crystal; space group; method; heat of formation [eV per atom]
potassium lanthanum thallium iodide (KLaTl2I6); R3; SevenNet-0 (machine-learned potential); -1.34